{"formula": "TcLi8O6", "sg": "R-3", "xc": "the spin-polarised Bethe-Salpeter equation (on G0W0's levels from HSE06)", "lowest d–d excitation energy from the Bethe–Salpeter equation [eV]": 3.32}
{"formula": "Ba2TcSi7O18", "sg": "P3", "xc": "the spin-polarised Bethe-Salpeter equation (on G0W0's levels from HSE06)", "lowest d–d excitation energy from the Bethe–Salpeter equation [eV]": 3.37}